compound & symmetry & theory & electron effective mass [m0] & measured \\
\hline
ZrSe2S & P21/m & r²SCAN & 0.30 & - \\
Pb3BaS4 & Pm-3m & r2SCAN+rVV10 & 0.20 & - \\
defect chalcopyrite Hg2GeSe4 & I-4 & r²SCAN & 0.12 & - \\
Bi2TlNaS4 & P2/m & r2SCAN+rVV10 & 0.21 & - \\
double perovskite ScNaCs2Cl6 & - & r2SCAN+rVV10 & 4.09 & - \\
α-PdCl2 & Pnnm & r2SCAN+rVV10 & 0.92 & - \\
NbPbNBr4 & C2 & r2SCAN+rVV10 & 0.95 & - \\
Tl2O & P-3m1 & r²SCAN & 0.20 & - \\
zinc-blende GaN & F-43m & r²SCAN & 0.18 & electron mass 0.15 m_e (zincblende, band edge) \\
2H-WS2 & - & r2SCAN+D4 & 0.57 & - \\
Li4HfTiN4 & P2/m & r²SCAN & 0.91 & - \\
InTeI & R3m & r2SCAN+rVV10 & 0.25 & - \\